Calculated properties

MACE-MPA-0 (machine-learned potential) predicts that triclinic NaAg3Ge2S6 (space group P1) (remark: doubtful: the cell and its end members may not have kept one structure) has an enthalpy of mixing ΔH_mix from the Cmc21 end members Ag2GeS3 and Na2GeS3 of 3.149 meV per atom.

r2SCAN0 predicts that monoclinic NaAgGeS3 (space group P21) (remark: doubtful: it includes the strain energy of another functional's geometry) has an enthalpy of mixing ΔH_mix from the Cmc21 end members Ag2GeS3 and Na2GeS3 of 5.449 meV per atom.

GGA-PBEsol gives triclinic Na3AgGe2S6 (space group P1) (remark: doubtful: it includes the strain energy of another functional's geometry) an enthalpy of mixing ΔH_mix from the Cmc21 end members Ag2GeS3 and Na2GeS3 of 14.25 meV per atom.